Simulation summary

binary-encounter-Bethe (BEB) theory on Hartree-Fock orbitals with an ωB97M-V threshold predicts that gaseous GaMe2(PH3) (name: dimethyl(phosphine)gallium) (remark: not checked against measurements) has a total electron-impact ionization cross section Q_ion(8 eV) of 0.574 Å², a total electron-impact ionization cross section Q_ion(10 eV) of 1.10 Å², a total electron-impact ionization cross section Q_ion(12 eV) of 1.85 Å², a total electron-impact ionization cross section Q_ion(15 eV) of 3.21 Å², a total electron-impact ionization cross section Q_ion(20 eV) of 6.58 Å² and a total electron-impact ionization cross section Q_ion(30 eV) of 10.9 Å². binary-encounter-Bethe (BEB) theory on Hartree-Fock orbitals with an ωB97M-V threshold gives gaseous Zr(OEt) (name: ethoxozirconium) (remark: not checked against measurements; Hartree-Fock's electronic state may differ from DFT's) a total electron-impact ionization cross section Q_ion(8 eV) of 1.32 Å², a total electron-impact ionization cross section Q_ion(10 eV) of 2.65 Å², a total electron-impact ionization cross section Q_ion(12 eV) of 3.72 Å², a total electron-impact ionization cross section Q_ion(15 eV) of 5.15 Å², a total electron-impact ionization cross section Q_ion(20 eV) of 7.48 Å² and a total electron-impact ionization cross section Q_ion(30 eV) of 10.4 Å². binary-encounter-Bethe (BEB) theory on Hartree-Fock orbitals with an ωB97M-V threshold predicts that gaseous AlH(NEtMe2) (name: (ethyldimethylamine)hydridoaluminium) (remark: not checked against measurements) has a total electron-impact ionization cross section Q_ion(8 eV) of 1.06 Å², a total electron-impact ionization cross section Q_ion(10 eV) of 2.32 Å², a total electron-impact ionization cross section Q_ion(12 eV) of 3.39 Å², a total electron-impact ionization cross section Q_ion(15 eV) of 4.98 Å², a total electron-impact ionization cross section Q_ion(20 eV) of 8.38 Å² and a total electron-impact ionization cross section Q_ion(30 eV) of 13.2 Å². binary-encounter-Bethe (BEB) theory on Hartree-Fock orbitals with an ωB97M-V threshold predicts that gaseous Sb(NH2)2 (name: diamidoantimony) (remark: not checked against measurements) has a total electron-impact ionization cross section Q_ion(8 eV) of 0.239 Å², a total electron-impact ionization cross section Q_ion(10 eV) of 0.705 Å², a total electron-impact ionization cross section Q_ion(12 eV) of 1.36 Å², a total electron-impact ionization cross section Q_ion(15 eV) of 2.66 Å², a total electron-impact ionization cross section Q_ion(20 eV) of 4.71 Å² and a total electron-impact ionization cross section Q_ion(30 eV) of 7.51 Å².